When ordered Sn0.5Si0.5S0.25Se1.75 in No. 1 is calculated with r2SCAN (remark: doubtful), the harmonic mean of the directional hole effective masses is 0.739 m₀.